Br-covered TiN(100) at a coverage of 1.4 Br atoms/nm², starting from the clean surface, reaction Br(g) → Br(surface), surface area of 0.71 nm² per cell; r2SCAN+rVV10 (remark: not checked against measurements); integral reaction energy at this coverage, averaged from zero coverage -3.71 eV
non-polar orthorhombic (Pbcn) HfO2, clamped to the polar phase's (001) plane at 0% biaxial strain, in its own lowest orientation; LDA (remark: not checked against measurements); shortest axis of the pseudocubic unit cell 4.977 Å; intermediate pseudocubic lattice constant 5.182 Å; longest pseudocubic lattice parameter 5.562 Å
the aqueous cleavage of the Y-O bond of Y(OH)2(H2O)-OSi(OH)3 (a cluster model of a silicate of Y) by F⁻, 3 further explicit waters, etchant at 1 mol/L, a path on which the metal first binds the new group; ωB97M-V/SMD//B3LYP-D4 (remark: this method missed its lab check; rough, as its top isn't a saddle; the metal has fewer neighbors than in many solids, so may react far more easily than its film; the metal may hold too few waters; ωB97M-V's barriers on metals are below measured ones; forms with a further bridge, which can be much lower, were left out); Gibbs energy of activation at 25 °C taken as the largest increase from the reactants or any preceding minimum 41.4 kJ/mol; log10(k_Eyring/s⁻¹) per bond at 25 °C with 1 mol/L etchant 5.5
methylated a-SiO2 (SiOCH model) with 2.8 Si-CH3 and 1.4 OH per nm², reaction O-H* + Si2H6 → O-SiH2(SiH3)* + H2, A = 1.45 nm² per cell; r2SCAN+rVV10 (remark: this method missed its lab check on barriers; one patch of a glass that a learned potential made; the slab may have a lower form); barrier height measured from the adsorbed state 1.58 eV; ETS − E(separated reactants) 1.18 eV
Si-terminated (021) surface of C49-TiSi2 (indexed with a < c < b) with a layer of adsorbed O atoms, in-plane cell area 1.36 nm²; optB88-vdW//rev-vdW-DF2 (remark: not checked against measurements; the surface itself rearranges; lies above a mixture of thinner and denser layers in rev-vdW-DF2; may be far too high, as forms that rebuild the surface were set aside); average formation energy per adsorbate with respect to O2 gas, 13.3 adsorbates/nm² -3.76 eV
cyclo[C(CH2CH3)(SiH)CHCHCHCH] adsorbed on Ni/Si-terminated NiSi(010) (axes b < a < c); rev-vdW-DF2; adsorbate net charge from Bader charge analysis -1.06 e; work function shift on adsorption at 1 adsorbate per 1.16 nm² -0.72 eV; harmonic ν_max of the adsorbate 3097 cm⁻¹
amorphous oxide of In and Zn in the atomic ratio 1:3, H atom (neighbours Zn at 1.68 Å (which has 4 O), Zn at 2.00 Å (5 O), Zn at 2.24 Å (4 O); nearest O at 2.14 and 2.21 Å) with the most spin in its sphere at interstitial H (charge 0; as H on metal; nearest metals Zn at 1.7 Å, Zn at 2.0 Å, Zn at 2.2 Å, Zn at 2.7 Å and Zn at 2.8 Å); r²SCAN (remark: a learned potential made the glass; the structure isn't a minimum in HSE06; this form is never the stable one in HSE06); site-projected s spin magnetisation (PAW sphere) 0.206 electrons
β-Si3N4(0001) with 6.0 NH2 and 6.0 NH per nm², etch step (*N)2HfF2 + H2O(g) → (*N)HfF2(OH) + *NH (H2O breaking the Hf-N back bond; once the site has reacted with 1 HF; Hf in place of the reacting Si atom; the site also has a dative bond to *NH; the site also has a dative bond to *NH2), 1.50 nm² cell; rev-vdW-DF2//r2SCAN+rVV10 (remark: r2SCAN+rVV10 missed its lab check on barriers; a higher saddle may lie on the way); barrier height ΔE‡ above the adsorbed pre-reaction complex 1.28 eV; relative TS energy (separated reactants = 0) 0.71 eV; reverse activation energy 1.63 eV